Calculated properties

MgVO3 (space group Cmcm), (110) surface, 18.6 Å film by LDA => net spin moment 0.2 μB per atom